Simulation summary

Calculations on thermal ALD of RhSi on Si-terminated MnP-type RhSi(011) (b < a < c) using RhF6 followed by SiH4 (doses: 10 Pa for 2 s then 100 Pa for 10 s, with 5 s purges) with a mean-field microkinetic model on RPBE//rev-vdW-DF2 (worse than guessing on published processes) (remark: this model missed its lab check; some by-products' volatility is assumed; saturation is unsure, as dense layers rebuild the surface; self-limited growth; the amount may depend on the film's assumed reach) yield a net Rh loading per cycle at T = 100 °C of 3.2 atoms/nm², a net Si loading per cycle at T = 100 °C of 3.2 atoms/nm², a net Rh loading per cycle at T = 200 °C of 7.0 atoms/nm², a net Si loading per cycle at T = 200 °C of 7.6 atoms/nm², a net Rh loading per cycle at T = 300 °C of 8.8 atoms/nm² and a net Si loading per cycle at T = 300 °C of 12 atoms/nm².
With a mean-field microkinetic model on optB88-vdW//rev-vdW-DF2 (worse than guessing on published processes), we obtain for thermal ALD of rhodium films on Rh(111) from RhH(CO)4, with CH3CH(CH3)OH as the second reactant (doses: 10 Pa for 2 s then 100 Pa for 10 s, with 5 s purges) (remark: this model missed its lab check; the model has no sink for the precursor's carbon, so any that stays limits growth; unlimited, CVD-like growth from an endless supply of gas, with solid C favoured) a net Rh loading per cycle at T = 100 °C of 24 atoms/nm², a net Rh loading per cycle at T = 200 °C of 16000 atoms/nm², a net Rh loading per cycle at T = 300 °C of 150000 atoms/nm² and a net Rh loading per cycle at T = 400 °C of 140000 atoms/nm².